crystal & space group & system & method & result \\
\hline
Zn2NBr & I-42d & - & at 0 K, r2SCAN & largest component of the clamped Pockels tensor 8.05 pm/V; maximum clamped electro-optic figure of merit n³r 90.7 pm/V; max. n³r^S/ε (ε parallel to the field) 5.93 pm/V \\
GaAl2AsS3 & Pmm2 & - & r2SCAN+rVV10 & ΔH$_{f}$ -0.94 eV per atom \\
LuCuSeS & P2$_{1}$/m & treated as non-magnetic & r2SCAN+D4 & theoretical density 6.99 g/cm³ \\
Cu2MnSi & I4/mmm & - & DFT (r2SCAN) & largest atom-resolved magnetic moment 3.42 μB; μ_0M_s 0.84 T; unsigned degree of spin polarisation at E$_{F}$ 33 % \\